crystal  space group  method  remark  energy of mixing from La2OSe2 and La2OS2 in the P21/c structure [meV/atom]
triclinic La8O4SeS7  P1, No. 1  PBEsol+D3(BJ)  doubtful: it includes the strain energy of another functional's geometry  4.862